{"formula": "monoclinic HfO2", "case": "substitutional Mg on the Hf site next to interstitial H (Mg_Hf–H_i), charge -1, C1 symmetry, local vibrational mode: the 3rd highest of 3, a bend or wag of H across its bond to O", "xc": "r2SCAN", "remark": "its lab check passed, but had no case like this; may lie within the host's longitudinal optical band", "isotope shift of the harmonic wavenumber (¹⁸O in place of ¹⁶O at a nearby O) [cm-1]": -7.0}
{"formula": "diamond cubic Si", "sg": "Fd-3m", "case": "substitutional Sb atom next to interstitial C (Sb_Si–C_i), charge -1, Cs symmetry, local vibrational mode: the highest of 3", "xc": "r2SCAN", "isotope shift of the harmonic wavenumber (¹³C in place of ¹²C at the defect's C) [cm-1]": -33.1}
{"formula": "4H-SiC", "sg": "P6_3mc", "case": "substitutional Cl on the C site next to a Si-on-C antisite (Cl_C–Si_C), 4H polytype, charge +1, Cs symmetry, local vibrational mode: the 2nd highest of 3, in a phonon gap", "xc": "r2SCAN", "remark": "its lab check passed, but had no case like this; the structure may be metastable in r2SCAN", "isotope shift of the harmonic wavenumber (³⁰Si in place of ²⁸Si at the defect's Si) [cm-1]": -10.1}